PET-OMat-S (machine-learned potential) gives RuCoNiSi6 [P3m1] (+2% strain along [11-20], no Poisson relaxation) an E_strained − E_unstrained of 3.245 meV per atom and an axial stress under uniaxial loading (tensile positive) of 3.847 GPa.

CHGNet 0.3.0 (machine-learned potential) predicts that La2Au2SnAs [P-6m2] (biaxially strained by -3% in the (0001) plane) has an E_strained − E_unstrained of 14.96 meV per atom and an average in-plane normal stress (+ tensile, − compressive) of -3.320 GPa.

PET-MAD-S 1.6 (machine-learned potential) gives PbZrO3 [Amm2] (+1.2% biaxial strain in the (001) plane) an E_strained − E_unstrained of 3.517 meV per atom and an average in-plane normal stress (+ tensile, − compressive) of 3.166 GPa.

PBEsol predicts that Hf3TiO8 [Immm] (+0.75% biaxial strain in the (001) plane) (remark: doubtful) has an E_strained − E_unstrained of 2.291 meV per atom.

PET-OMat-S (machine-learned potential) predicts that MnZn4 [Im-3m] (-1% uniaxial strain along [001]) (remark: not the ground state) has an E_strained − E_unstrained of 0.149 meV per atom and an axial stress under uniaxial loading (tensile positive) of -0.260 GPa.

PET-OMAD-S (machine-learned potential) gives a two-dimensional crystal of Sb2STe2 (-2.4% equibiaxial in-plane strain) an E_strained − E_unstrained of 5.466 meV per atom and a mean normal membrane stress (tension positive) of -1.324 N/m.

LDA predicts that Li7TaO6 [R3] (-1.5% uniaxial strain along [0001], other dimensions held) has an E_strained − E_unstrained of 1.575 meV per atom and an axial stress under uniaxial loading (tensile positive) of -3.157 GPa.

PBE gives 4H-germanium [P6_3/mmc] (biaxially strained by +3% in the (0001) plane) an E_strained − E_unstrained of 17.61 meV per atom and an average in-plane normal stress (+ tensile, − compressive) of 3.778 GPa.

rigid-ion Morse (force field) gives Mn2ZrTiO6 [R3] (biaxially strained by -0.75% in the (0001) plane) an E_strained − E_unstrained of 1.426 meV per atom and an average in-plane normal stress (+ tensile, − compressive) of -2.545 GPa.

PET-OMAD-S (machine-learned potential) gives Al3PAs2 [Imm2] (+2% uniaxial strain parallel to [010]) an E_strained − E_unstrained of 2.679 meV per atom and an axial stress under uniaxial loading (tensile positive) of 1.944 GPa.

PBE+D3(BJ) predicts that a two-dimensional crystal of BiSb3Se3Te3 (in-plane uniaxial ε = +3%, ⊥ shortest lattice translation, other dimensions kept constant) has an E_strained − E_unstrained of 5.253 meV per atom and a σ2D (uniaxial, tensile positive) of 1.778 N/m.

PBE gives CdZnSe2 [P3m1] (-0.5% biaxial strain in the (0001) plane) an E_strained − E_unstrained of 0.444 meV per atom and an average in-plane normal stress (+ tensile, − compressive) of -0.457 GPa.